1. Ga DB backed by three N atoms near the interface of SiO2 with the polar faces of Al0.25Ga0.75N, 0.6 Å into the Al0.25Ga0.75N from interface 1, the metal face, (0001), of Al0.25Ga0.75N against SiO2, total charge 0, reaction: among the atoms of Ga-H + NH3, a step that breaks Ga-H, Ga-O and N-H and forms Al-N, Al-H, Ga-O and H-H: HISS (remark: one path at one site in one model; the H2 is bound to the site; not checked against measurements) reaction energy ΔEr (EFS − EIS) 1.39 eV
2. an O vacancy near the interface of SiO2 on the polar faces of 4H-SiC, 5.2 Å into the amorphous SiO2 from interface 1, the Si face, (0001), of 4H-SiC against SiO2, total charge 0, reaction: Si-Si + NH3 → Si-NH2 + H-Si: r2SCAN+rVV10 (remark: one path at one site in one model; an end point may not be fully relaxed; the path dips below its start; the reactants have a lower arrangement; not checked against measurements) reaction energy ΔEr (EFS − EIS) -1.58 eV